Calculated properties

the gas-phase reaction Pt(MeCp)(CH3)3 → Pt(CH3)2 + cyclo[C(CH3)CH(CH3)CHCHCH]; RPBE//PBE0-D3(BJ) (remark: not checked against measurements); molar enthalpy of reaction at 298 K 62.8 kJ mol⁻¹
gas-phase reaction AlMe2(OEt) → AlMe2(OH) + C2H4; ωB97M-V//PBE0-D3(BJ) (remark: not checked against measurements); reaction enthalpy change, ΔH_rxn (298 K) 51.9 kJ mol⁻¹; Gibbs free energy change of the reaction at 298 K and 1 bar 7 kJ mol⁻¹; Gibbs free energy change of the reaction at 500 K and 1 bar -25 kJ mol⁻¹; Gibbs free energy change of the reaction at 700 K and 1 bar -58 kJ mol⁻¹
gas-phase reaction PH2(OH) → PH + H2O; ωB97M(2)//PBE0-D3(BJ) (remark: not checked against measurements); reaction enthalpy change, ΔH_rxn (298 K) 203.0 kJ mol⁻¹
the gas-phase reaction Ru(CH2CHCHCH2)(CO)3 → Ru(CO)3 + CH2CHCHCH2; rev-vdW-DF2//PBE0-D3(BJ) (remark: not checked against measurements); molar enthalpy of reaction at 298 K 257.3 kJ mol⁻¹
the gas-phase abstraction GeCl4 + CH3 → GeCl3 + CH3Cl; ωB97M-V//ωB97X-D3(BJ); enthalpy change from reactants to products at 298 K 25.9 kJ mol⁻¹; free enthalpy of reaction ΔrG at 100 °C and 1 bar 16.2 kJ mol⁻¹; free enthalpy of reaction ΔrG at 200 °C and 1 bar 14.1 kJ mol⁻¹; free enthalpy of reaction ΔrG at 300 °C and 1 bar 12.2 kJ mol⁻¹; free enthalpy of reaction ΔrG at 400 °C and 1 bar 10.6 kJ mol⁻¹
gas-phase reaction SiI3N(C(CH3)(NCH3))(CH3) → CH3NC(CH3)NCH2 + SiHI3; PBE0-D3(BJ) (remark: not checked against measurements); molar enthalpy of reaction at 298 K 230.7 kJ mol⁻¹; molar reaction entropy at 298 K, 1 bar 190 J/(mol K)
gas-phase reaction AlH(CH3)Cl → AlHCl + CH3; r2SCAN-D4//PBE0-D3(BJ) (remark: not checked against measurements); molar enthalpy of reaction at 298 K 320.4 kJ mol⁻¹
gas-phase abstraction Ti(N(CH3)2)4 + CH3 → Ti(CH3NCH2)(N(CH3)2)3 + CH4; PW6B95-D3(BJ)//ωB97X-D3(BJ) (remark: the same calculation in ωB97M-V missed its lab check on transition metals' reaction enthalpies); enthalpy change from reactants to products at 298 K -82.2 kJ mol⁻¹
the gas-phase oxidative addition Rh(CH2CHCH2)(CO) + SiH2Cl2 → RhH(CH2CHCH2)(SiHCl2)(CO); r2SCAN-D4//ωB97X-D3(BJ) (remark: the same calculation in ωB97M-V missed its lab check on transition metals' reaction enthalpies; the bond is only partly broken in the product); enthalpy change from reactants to products at 298 K -166.9 kJ mol⁻¹
the gas-phase ligand exchange TiBr4 + BCl3 → TiBr3Cl + BBrCl2; PBE0-D3(BJ)//ωB97X-D3(BJ) (remark: not checked against measurements); enthalpy change from reactants to products at 298 K 12.2 kJ mol⁻¹
the gas-phase reaction cyclo[C(CH2CH3)(SiI3)CHCHCHCH] → EtCp + SiI3; ωB97M(2)//PBE0-D3(BJ) (remark: not checked against measurements); molar enthalpy of reaction at 298 K 282.5 kJ mol⁻¹
the gas-phase insertion HfF4 + SiCl2 → Hf(SiCl2F)F3; PBE0-D3(BJ)//ωB97X-D3(BJ) (remark: the same calculation in ωB97M-V missed its lab check on transition metals' reaction enthalpies); enthalpy change from reactants to products at 298 K -66.7 kJ mol⁻¹
gas-phase reaction Al(CH3CH(CH3)O)(CH3)2 + SiH(OSiH3)3 → AlH(CH3CH(CH3)O)(CH3) + Si(CH3)(OSiH3)3, second reactant: a molecular model of a hydride; surface modeled: silica; PBE0-D3(BJ)//ωB97X-D3(BJ) (remark: not checked against measurements); enthalpy change from reactants to products at 298 K -14.6 kJ mol⁻¹
gas-phase reaction NiCp(NO) → NiCp + NO; RPBE//PBE0-D3(BJ) (remark: not checked against measurements); molar enthalpy of reaction at 298 K 362.2 kJ mol⁻¹
gas-phase conversion of SiF4 to SiH3SiF3 via silylation by Si2H6 with release of SiH3F; CCSD(T)//ωB97X-D3(BJ) (remark: not checked against measurements); enthalpy change from reactants to products at 298 K 33.2 kJ mol⁻¹
gas-phase reaction BiCl3 + HF → BiFCl2 + HCl; ωB97M(2)//PBE0-D3(BJ) (remark: not checked against measurements); reaction enthalpy change, ΔH_rxn (298 K) 26.3 kJ mol⁻¹